Simulation summary

Formula; Case; Theory; Remark; Reverse activation energy relative to the separately adsorbed products [eV]
splitting of IrH(PF₃)₄* into IrH(PF₃)₃* and PF₃* on the (111) face of iridium with preadsorbed phosphorus at 5.0 × 10¹⁴ cm⁻²; lateral cell area: 1.61 nm²; optB88-vdW//rev-vdW-DF2; "the same calculation in rev-vdW-DF2 missed its lab check on clean surfaces' barriers; the surface itself rearranges; the layer rearranges into a higher form than its reference, and a lower one may exist"; 2.05